DFT results

kinetic Monte Carlo on PET-MAD (a learned potential) gives the O/Rh(111) system after a total O₂ exposure of 3 L at T = 300 K an atomic oxygen coverage Θ of 0.53 ML.